First-principles data

Task: estimate the r2SCAN meta-GGA result for the point defect V_S× (site 3 of 4) in monoclinic Cd3Mg3S4Te2 (space group Cm, No. 8) (36-atom simulation cell, with respect to the elemental phases).
Answer: defect formation enthalpy ΔHf 3.17 eV

Task: estimate the MACE-MPA-0 (machine-learned potential) result for the point defect V_Zn× (site 1 of 2) in tetragonal ordered Mg0.375Cd0.375Zn0.25S (space group P-4, No. 81) (32-atom simulation cell, with respect to the elemental phases).
Answer: defect formation enthalpy ΔHf 3.41 eV

Q: What does DFT (PBEsol) give for the point defect V_S× (next to 4 Ni) in rhombohedral AgNi6S8 (space group R-3, No. 148) (30-atom simulation cell, with respect to the elemental phases)?
A: The defect formation enthalpy ΔHf is 0.79 eV.

Task: estimate the HSE06 hybrid DFT result for the point defect V_P× (site 2 of 2) in orthorhombic Al6As3P2Sb (space group Pmm2, No. 25) (24-atom simulation cell, with respect to the elemental phases) (remark: doubtful: it includes the strain energy of another functional's geometry).
Answer: defect formation enthalpy ΔHf 4.44 eV

Task: estimate the r2SCAN+D3(BJ)-ATM result for the point defect Sc_i× in triclinic BaO12Sc2Se4 (space group P-1, No. 2) (38-atom simulation cell, with respect to the elemental phases) (remark: doubtful: it includes the strain energy of another functional's geometry).
Answer: defect formation enthalpy ΔHf -2.95 eV

Q: What does DFT (PBEsol) give for a neutral W vacancy (next to 3 Mo and 5 W) in W4Mo3 (space group C2/m) (28-atom cell, Mo-rich)?
A: The defect formation enthalpy ΔHf is 3.32 eV.

Task: estimate the BEEF-vdW result for the point defect Au_i× in monoclinic Al2Au4Sr3 (space group C2/m, No. 12) (27-atom simulation cell, with respect to the elemental phases) (remark: doubtful: it includes the strain energy of another functional's geometry).
Answer: defect formation enthalpy ΔHf 0.62 eV

Task: estimate the r2SCAN meta-GGA result for a neutral Ge-on-Se antisite (site 1 of 3) in SnGe6Se3Te4 (space group Cm) (56-atom cell, from the pure elements).
Answer: defect formation enthalpy ΔHf 1.68 eV

Task: estimate the PET-OMAD-S (machine-learned potential) result for the point defect H_i× in tetragonal IrNb2Rh (space group P4/mmm, No. 123) (32-atom simulation cell, with respect to the elemental phases).
Answer: defect formation enthalpy ΔHf -0.12 eV

Task: estimate the DFT (PBEsol) result for a neutral Mg vacancy (next to 7 Cu, 1 Ir and 6 Mg) in Mg3IrCu2 (space group P-3m1) (48-atom cell, from the pure elements).
Answer: defect formation enthalpy ΔHf 1.10 eV

Task: estimate the DFT (PBEsol) result for a neutral Br-on-Cl antisite in Cs4Cl3Br (space group Pm-3m) (32-atom cell, from the pure elements).
Answer: defect formation enthalpy ΔHf 0.24 eV

Task: estimate the r2SCAN meta-GGA result for a neutral F vacancy in RbCl2F (space group P4/mmm) (32-atom cell, from the pure elements).
Answer: defect formation enthalpy ΔHf 2.44 eV

Q: What does MACE-MPA-0 (machine-learned potential) give for the point defect O_i× in trigonal Sc2Se3 (space group P-31c, No. 163) (supercell of 40 atoms, under selenium-rich conditions)?
A: The defect formation enthalpy ΔHf is -1.65 eV.

Task: estimate the DFT (PBEsol) result for the point defect H_i× in monoclinic AuPd (space group C2/m, No. 12) (supercell of 36 atoms, under gold-rich conditions) (remark: doubtful: this method may have relaxed the cell to another structure than the given one).
Answer: defect formation enthalpy ΔHf -0.20 eV

Task: estimate the PET-OMat-S (machine-learned potential) result for the point defect N_i× in tetragonal Mo4V5 (space group I4/mmm, No. 139) (supercell of 27 atoms, under molybdenum-rich conditions).
Answer: defect formation enthalpy ΔHf -1.85 eV

Task: estimate the r2SCAN+rVV10 result for the point defect Ru_i× in tetragonal CoGe2RuSr (space group I-4m2, No. 119) (25-atom simulation cell, with respect to the elemental phases).
Answer: defect formation enthalpy ΔHf 2.29 eV

Task: estimate the r2SCAN meta-GGA result for the point defect Ni_Al× (site 4 of 7) in triclinic Al7CoNi3Rh3 (space group P1, No. 1) (28-atom simulation cell, with respect to the elemental phases).
Answer: defect formation enthalpy ΔHf 1.61 eV

Q: What does PET-OMat-S (machine-learned potential) give for the point defect P_Sn× in tetragonal Ba4PSn (space group P4/mmm, No. 123) (24-atom simulation cell, with respect to the elemental phases)?
A: The defect formation enthalpy ΔHf is -0.59 eV.

Task: estimate the DFT (PBEsol) result for the point defect Mo_Pt× in tetragonal CrMo2NPt (space group P4/mmm, No. 123) (30-atom simulation cell, with respect to the elemental phases).
Answer: defect formation enthalpy ΔHf 0.92 eV

Q: What does PET-OMat-S (machine-learned potential) give for the point defect Fe_Y× in rhombohedral Fe9LaY2 (space group R-3m, No. 166) (36-atom simulation cell, with respect to the elemental phases)?
A: The defect formation enthalpy ΔHf is 0.98 eV.

Task: estimate the rMS-RPBEl result for a neutral S-on-Se antisite (site 1 of 3) in TaSn2S3Se3 (space group P3m1) (36-atom cell, from the pure elements) (remark: doubtful: it includes the strain energy of another functional's geometry).
Answer: defect formation enthalpy ΔHf -0.24 eV

Task: estimate the PET-OMat-S (machine-learned potential) result for a neutral Sb-on-Al antisite (next to 4 Sb) in Al5PSb4 (space group I-4) (40-atom cell, from the pure elements).
Answer: defect formation enthalpy ΔHf 1.53 eV

Q: What does MS1 give for the point defect V_Ag× (10-fold site) in monoclinic Ag8Ga4Sr (space group C2/m, No. 12) (26-atom simulation cell, with respect to the elemental phases) (remark: doubtful: it includes the strain energy of another functional's geometry)?
A: The defect formation enthalpy ΔHf is 0.75 eV.

Task: estimate the PET-OMAD-S (machine-learned potential) result for a neutral N interstitial in SrAgSi (space group I-4m2) (30-atom cell, from the pure elements).
Answer: defect formation enthalpy ΔHf -1.14 eV